First-principles data

* amorphous gallium zinc oxide with an atomic Ga:Zn ratio of 1:1, Ga atom (bonded to 4 O; 3.89 Å from the defect) at interstitial H (charge -1; as H on metal; nearest metals Zn at 1.6 Å, Zn at 1.7 Å, Ga at 3.2 Å, Ga at 3.2 Å and Ga at 3.5 Å): LAK on r2SCAN geometries (remark: such values missed their lab check; a learned potential made the glass; usually not the lowest form at this charge; includes a lasting rearrangement of the glass) quadrupole coupling C_Q of ⁷¹Ga 15.5 MHz
* α-cristobalite SiO2(101) with 4.9 single silanols per nm², band of the O-H stretch of hydrogen-bonded OH bonded to Hf and Si (one mode per cell) at the reacting site before the step O-HfCl3* + MeOH → O-HfCl2(OMe)* + HCl (earlier: HfCl4 binds at O-H and loses Cl as HCl), 1.6 nm² cell: GGA-PBEsol (remark: not checked against measurements) infrared intensity (per cell, field normal to the surface) 4.1 km/mol
* bixbyite diindium trioxide (space group Ia3̄), O-site As (As_O), charge state +3, As relaxed off-center, resembling an interstitial–vacancy pair: HSE distance from As to O (the nearest O among the neighbors of As and of its starting site) 1.81 Å, stretching force constant between As and O (the nearest O among the neighbors of As and of its starting site) 16.4 eV/Å², distance from As to O (the 2nd nearest O among the neighbors of As and of its starting site) 1.83 Å, stretching force constant between As and O (the 2nd nearest O among the neighbors of As and of its starting site) 15.4 eV/Å², distance from As to In (the nearest In among the neighbors of As and of its starting site) 2.53 Å, stretching force constant between As and In (the nearest In among the neighbors of As and of its starting site) 9.4 eV/Å²
* Mo(OH)₂Cl₃···H₂O precursor complex on the gas-phase protolysis pathway to Mo(OH)₃Cl₂ + HCl, multiplicity: doublet: PW6B95-D3(BJ)//ωB97X-D3(BJ) (remark: not checked against measurements) enthalpy at 298 K relative to the separated reactants -57.2 kJ/mol
* the aqueous cleavage of the In-O bond of In(OH)2(H2O)-OIn(OH)2(H2O) (a cluster model of In2O3) by HF, 3 further explicit waters, etchant at 1 mol/L, a path on which the metal first binds the new group: LC-ωPBE-D3(BJ)/SMD//B3LYP-D4 (remark: this method missed its lab check; includes the metal's uptake of water; the metal may hold too few waters; forms with a further bridge, which can be much lower, were left out) Gibbs energy of the reactant complex relative to the separated reactants (25 °C) -67.8 kJ/mol, Gibbs energy of the first transition state relative to the separated reactants (In-F forms, 25 °C) -30.8 kJ/mol, Gibbs energy of the second transition state relative to the separated reactants (In-O breaks, 25 °C) -45.6 kJ/mol, Gibbs energy of the product complex relative to the separated reactants (25 °C) -53.1 kJ/mol
* the reaction AlCl3* → AlCl2* + Cl* on Al/Rh-terminated RhAl(110) precovered with 5.9 Cl per nm², 1.01 nm² cell: rev-vdW-DF2 (remark: the saddle has no imaginary mode on a rigid slab; the layer rearranges into a higher form than its reference, and a lower one may exist) Al-Cl distance in the transition state (breaking bond) 3.21 Å, net Bader charge on the adsorbate in the transition state -0.18 e, zero-point correction to the forward barrier -0.02 eV
* bare β-Ga2O3(010), surface Ga atom (bonded to 3 O, and to O of the adsorbate; 0.2 Å below the adsorbate-free surface's top heavy atom; one of 2 alike) beside intact adsorbed Mo(CO)6, coverage 0.73 per nm²: r2SCAN ΔSCF on r2SCAN+rVV10 geometries (remark: its lab check passed, but had no case like this; the surface is metastable, as it has a lower form) core-level Ga 2p3/2 binding-energy shift (relative to the substrate's own line) -0.03 eV, initial-state part of the Ga 2p3/2 shift (relative to the substrate's own line) 0.01 eV, final-state (screening) part of the Ga 2p3/2 shift (relative to the substrate's own line) -0.04 eV
* tetragonal TiAl (titanium monoaluminide) (space group P4/mmm), L1₀, uniaxial tension along [110], other stresses relaxed: r²SCAN volume change (at 1% tensile strain) 0.5 %, volume change (at 2.5% tensile strain) 1.1 %, volume change (at 5% tensile strain) 2.1 %
* polar orthorhombic (Pca21) Hf0.5Zr0.5O2 with Mg on 3.12% of the cation sites, compensating vacancies on 1.56% of the O sites and uncompensated vacancies on 1.56% of the O sites, stress-free, one quasi-random Zr16Hf15MgO62 cell: HSE (remark: not checked against measurements) calculated band gap (counting any defect levels) 2.37 eV
* ordered Hf₀.₅Zr₀.₅O₂ (space group Pc), Hf vacancy defect adjacent to Hf-site W (v_Hf–W_Hf), polar orthorhombic phase, Hf and Zr in alternate (001) planes, charge -3, spin 1/2, about C1 symmetry, nucleus: O with 1 W at 1.82 Å and 1 Zr at 2.13 Å, 1.82 Å from the atom with the most spin: r2SCAN on HSE06 geometries (remark: in a test radical the isotropic part was over 25% off the all-electron value) isotropic ¹⁷O hyperfine coupling a -4.94 MHz, axial ¹⁷O hyperfine coupling b (A∥ = a + 2b) -12.1 MHz
* gas-phase dissociative electron attachment e⁻ + Hdmamp → CH3C(CH2)(CH3)OH + NMe2⁻, parent molecule: 1-dimethylamino-2-methyl-2-propanol: CCSD(T)//ωB97X-D3(BJ) (remark: not checked against measurements) thermochemical threshold energy at 0 K 2.90 eV
* amorphous In-Ga oxide (In:Ga = 1:5), Ga atom (bonded to 5 O at 1.86 to 2.05 Å), defect-free, quenched sample 3: LAK on r2SCAN geometries (remark: such values missed their lab check; a learned potential made the glass) quadrupole coupling C_Q of ⁷¹Ga -15.1 MHz
* amorphous multicomponent oxide with In, Ga and Zn cations in a mole ratio of 1:4:1, Ga atom (bonded to 4 O; 2.39 Å from the defect) at interstitial H (charge +1; as a hydroxyl; nearest metals Ga at 2.3 Å, Ga at 2.4 Å, Zn at 2.5 Å, Zn at 2.6 Å and Ga at 3.1 Å): r²SCAN (remark: such values missed their lab check; a learned potential made the glass) quadrupole coupling C_Q of ⁷¹Ga -7.4 MHz, field-gradient asymmetry η 0.70
* 4H-carborundum, H at an interstitial site adjacent to Si-site Be (Hᵢ–Be_Si), 4H polytype, charge 0, spin 1/2, on the quasi-cubic site of Si, about C1 symmetry, nucleus: C with 3 Si at 1.86 to 1.87 Å and 1 Be at 1.93 Å, with the most spin: r2SCAN on HSE06 geometries (remark: in a test radical the isotropic part was over 25% off the all-electron value) isotropic ¹³C hyperfine coupling a 32.1 MHz, axial ¹³C hyperfine coupling b (A∥ = a + 2b) 21.3 MHz
* a layer of atomic F on the Co/Si-terminated CoSi2(110) surface, 9.9 F atoms/nm²: RPBE on rescaled rev-vdW-DF2 geometries (remark: the same calculation in rev-vdW-DF2 missed its lab check on pure metals; the layer reconstructs the surface, and other reconstructions may be lower; metastable, as a structure with a displaced host atom lies lower) mean adsorption energy per F atom (F taken from gaseous HF minus ½ H2, negative if exothermic) -0.83 eV
* vacancy on the C site near the Al₂O₃-on-4H-SiC(0001) interface, 5.9 Å from interface 2 toward the 4H-SiC bulk, C face (0001̄) of 4H-SiC in contact with Al₂O₃, Si-coordinated site, CN = 4: HISS (remark: one site in one model; the same calculation in HSE06 missed its lab check) effective correlation energy U (charge +1) 0.13 eV, effective correlation energy U (charge 0) 1.23 eV, effective correlation energy U (charge -1) -0.09 eV
* amorphous indium gallium oxide with an atomic In:Ga ratio of 3:1, O atom (bonded to 3 In and 1 Ga; 3.99 Å from the defect) at an O vacancy (charge +2; the missing O was bonded to 3 In and 1 Ga; nearest metals In at 2.0 Å, In at 2.0 Å, Ga at 2.2 Å, In at 2.6 Å and Ga at 3.7 Å): HSE06 on r2SCAN geometries (remark: such values missed their lab check; a learned potential made the glass) quadrupole coupling C_Q of ¹⁷O -2.58 MHz
* tetragonal CuAl₂ (copper dialuminide) (space group I4/mcm), randomly distributed F interstitials, 11.9 defects per 100 lattice sites: GGA-PBEsol (remark: a cell changed shape, which a film might not allow) root-mean-square displacement of the atoms from their lattice sites 0.28 Å, largest principal strain against the perfect crystal at equal volume (in any cell, uncertain by up to 2 points) 3.8 %, mean number of Al neighbors of an interstitial 2
* reaction Al(MeCp)(CH3)* → Al(MeCp)* + CH3* on Al-terminated D023-ZrAl3(110): RPBE//rev-vdW-DF2 activation barrier from the adsorbed reactant 0.14 eV
* H adatom on the Ni-terminated (100) facet of δ-Ni₂Si, with lattice parameters b < a < c and 1.9 Cl atoms per nm² preadsorbed, lateral cell area: 1.05 nm²: r2SCAN+rVV10//rev-vdW-DF2 (remark: the same calculation in rev-vdW-DF2 missed its lab check on clean surfaces) formation energy (against H2(g)) -0.29 eV, change in adsorption energy from the clean surface (positive if weaker) 0.05 eV
* metathesis reaction SiHF₃ + AlH₃ → SiH₂F₂ + AlH₂F in the gas phase: PBE0-D3(BJ)//ωB97X-D3(BJ) (remark: not checked against measurements) reaction enthalpy at 298 K -28.9 kJ/mol
* zincblende gallium monoarsenide (space group F4̄3m), Ga-site Fe (Fe_Ga), charge-state-specific ground-state geometry: r²SCAN lowest principal value of the elastic dipole (positive if it expands the crystal) (charge -1, Fermi level at the valence band top) -0.9 eV, middle principal value of the elastic dipole (positive if it expands the crystal) (charge -1, Fermi level at the valence band top) -0.9 eV, highest principal value of the elastic dipole (positive if it expands the crystal) (charge -1, Fermi level at the valence band top) 0.2 eV
* amorphous Ga-Zn oxide (Ga:Zn = 5:1), Ga atom (bonded to 5 O; 3.91 Å from the defect) at interstitial H (charge -1; as a hydroxyl; nearest metals Ga at 2.5 Å, Ga at 2.5 Å, Ga at 2.5 Å, Zn at 2.6 Å and Ga at 3.2 Å): r²SCAN (remark: such values missed their lab check; a learned potential made the glass; metals trap two of the electrons) quadrupole coupling C_Q of ⁷¹Ga -6.8 MHz, field-gradient asymmetry η 0.83
* non-crystalline InGaZnO₄, reaction Ga-O + CH3OH → Ga-OCH3 + H-O of one molecule with one Ga-O bond, attack on Ga with 5 O ligands, at one bond of length 1.91 Å selected for a low TS, leaving O attached to 2 Ga and 1 In at 104° and 105° relative to the bond: r2SCAN+rVV10 (remark: this method missed its lab check on reaction energies; a learned potential made the glass; other bonds change too; the search is unsure in glasses with a metal) free energy of reaction (each gas at 1 bar, 25 °C) 1.15 eV, free energy of reaction (each gas at 1 bar, 400 °C) 1.92 eV, free energy of reaction (each gas at 1 bar, 900 °C) 2.91 eV
* adsorbate-free Ir(111), band of the antisymmetric C-H stretch of CH3 bonded to N (the 3rd highest in wavenumber of 3 such; 3 modes per cell) at the reacting site after the step Hf(NMe2)4 → Hf(NMe2)3* + NMe2*, A_cell = 1.0 nm²: r2SCAN+rVV10 (remark: the product may have lower forms) mean length of the stretching bonds 1.103 Å, Cartesian force constant between the bond's two atoms (along the bond) 27.0 eV/Å²
* wurtzite AlN (space group P63mc), C on N's site next to C on N's site, charge 0: r²SCAN (remark: such values missed their lab check, which had only other elements) initial-state Al 2p binding-energy shift from the perfect crystal (one atom 1.5 Å from the defect's centre) -0.24 eV, initial-state Al 2p binding-energy shift from the perfect crystal (one atom 2.0 Å from the defect's centre) -0.33 eV, initial-state Al 2p binding-energy shift from the perfect crystal (mean over 2 atoms 2.5 Å from the defect's centre) -0.36 eV, initial-state Al 2p binding-energy shift from the perfect crystal (mean over 2 atoms 2.9 Å from the defect's centre) -0.03 eV, initial-state Al 2p binding-energy shift from the perfect crystal (one atom 3.3 Å from the defect's centre) 0.54 eV
* cubic Ta (elemental tantalum) (space group Im3̄m), N at an interstitial site (Nᵢ), lowest-energy site, N coordinated by 6 Ta, N from NH₃ with H₂ released: RPBE on rescaled r2SCAN geometries (remark: the same calculation in r2SCAN missed its lab check on heats of solution) solution energy (without zero-point energy) -1.36 eV, solution energy (with zero-point energy from r2SCAN) -1.77 eV
* one palladium atom adsorbed on a 1T-phase ZrS₂ monolayer: GGA-PBEsol (remark: the same calculation in r2SCAN+rVV10 missed its lab check on barriers) hopping diffusion barrier in the easiest direction 0.933 eV
* Rh at the (10-12)[1-210] symmetric tilt grain boundary in hcp Ru, substituting on the most compressed Ru site, one solute atom per 0.69 nm²: r²SCAN (remark: this method missed its lab check) segregation energy from a substitutional site in bulk Ru (negative if bound) 0.02 eV
* H transfer to the surface (Si₃H₈* → SiH₃SiHSiH₃* + H*) on the Si-terminated NbSi₂(101̄2) slab with a preadsorbed F layer of 16.3 atoms nm⁻², lateral cell area: 1.53 nm²: harmonic transition-state theory on optB88-vdW//rev-vdW-DF2 (remark: the same calculation in rev-vdW-DF2 missed its lab check on clean surfaces' barriers; the layer has a lower arrangement that the search missed; the surface itself rearranges; counts from the reactant's rearranged layer; may include a further rebuilding of the surface) log10 of the reaction probability per collision from the gas (300 °C, if the layer doesn't block it) -8.5
* cubic ordered AlSb₀.₁₂₅As₀.₈₇₅ (space group F4̄3m), Sb-site C (C_Sb), ordered alloy: r2SCAN with HSE06 band edges + a hydrogenic model with r2SCAN's band mass (remark: this method missed its lab check) transition level above valence band (0/-1) 0.08 eV, transition level below conduction band (0/-1) 1.57 eV
* amorphous multicomponent oxide with In, Ga and Zn cations in a mole ratio of 4:2:3, In atom (neighbours O at 2.09, 2.10, 2.11, 2.23 and 2.38 Å; nearest metal In at 3.33 Å; 7.32 Å from the defect) at an O vacancy holding one H (charge 0; as H on metal; the missing O was bonded to 3 In; nearest metals In at 2.1 Å, In at 2.2 Å, In at 2.3 Å, Ga at 3.0 Å and Zn at 3.4 Å): HSE06 on r2SCAN geometries (remark: a learned potential made the glass; it may ionize in a larger cell; this form is never the stable one in HSE06) net s spin on the atom (in its PAW sphere) 0.002 electrons, net p spin on the atom (in its PAW sphere) 0.000 electrons, net d spin on the atom (in its PAW sphere) 0.000 electrons